rhombohedral In3ZrSn3O12 (R3)
functional: r2SCAN
ρ: 6.89 g cm⁻³
cohesive energy: 5.00 eV/atom
N(EF): 0.09 per eV per atom

cubic Hf3ZnN (Pm-3m)
functional: r2SCAN
ρ: 12.24 g cm⁻³
decomposition energy ΔEd (compound minus competing phases): 182 meV per atom
cohesive energy: 5.87 eV/atom
N(EF): 0.46 per eV per atom

TiW (Pm-3m)
functional: r2SCAN
ρ: 12.14 g cm⁻³
decomposition energy ΔEd (compound minus competing phases): 189 meV per atom
cohesive energy: 6.19 eV/atom
N(EF): 1.71 per eV per atom

monoclinic Li3Zn2Be8B3O16 (Pc)
functional: r2SCAN
ρ: 3.53 g cm⁻³
decomposition energy ΔEd (compound minus competing phases): 40 meV per atom
cohesive energy: 5.81 eV/atom

tetragonal Th3SnO4 (P4/mmm)
functional: PBEsol
ρ: 10.17 g cm⁻³
decomposition energy ΔEd (compound minus competing phases): 25 meV per atom
N(EF): 0.10 per eV per atom

hexagonal LiCuS (P63/mmc)
functional: r2SCAN
ρ: 3.84 g cm⁻³
decomposition energy ΔEd (compound minus competing phases): 71 meV per atom
cohesive energy: 3.60 eV/atom

α-quartz GeO2 (P3121)
functional: r2SCAN
ρ: 4.26 g cm⁻³
cohesive energy: 4.95 eV/atom
experiment: density 4.23 g/cm³ (trigonal, C8 type), cohesive energy 4.9094 eV per atom (hexagonal, 0 K)

CsCl-type TiRe
functional: r2SCAN
ρ: 13.01 g cm⁻³
cohesive energy: 6.46 eV/atom
N(EF): 0.716 per eV per atom

tetragonal Na7CuTa4Sb4O24 (P-4)
functional: r2SCAN
ρ: 6.60 g cm⁻³
decomposition energy ΔEd (compound minus competing phases): 32 meV per atom
cohesive energy: 5.28 eV/atom

trigonal ScInTeO6 (P321)
functional: r2SCAN+rVV10
ρ: 5.89 g cm⁻³
decomposition energy ΔEd (compound minus competing phases): 1 meV per atom
cohesive energy: 5.15 eV/atom

tetragonal TeO3 (P42/mnm)
functional: r2SCAN+rVV10
ρ: 6.23 g cm⁻³
decomposition energy ΔEd (compound minus competing phases): 44 meV per atom
cohesive energy: 3.73 eV/atom
experiment: TeO3 (amorphous): density 5075 kg/m³, or 5.075 g/cm³

orthorhombic RaLaFe2O5 (Pmma)
functional: r2SCAN+U
ρ: 7.26 g cm⁻³
decomposition energy ΔEd (compound minus competing phases): 0 meV per atom